Zr2Nb2Cu3 in P6/mmm by GGA-PBEsol → cell volume per atom 15.9 Å³ per atom
MgNiH3 in Pm-3m by GGA-PBEsol → magnetization M 0.00 μB/atom